Simulation summary

LiZnF₃ [Pm3̄m]; GGA-PBE; density 4.467 g/cm³; mean distance to the nearest neighbour 1.969 Å; lattice constant a 3.636 Å; mean distance from the Zn site to its 12 nearest neighbours 2.571 Å
In₃PAsSb [P3m1]; GGA-PBEsol; density 5.405 g/cm³; mean distance to the nearest neighbour 2.626 Å; lattice constant a 4.355 Å; lattice constant c 10.70 Å; mean distance from the In site to its 4 nearest neighbours 2.673 Å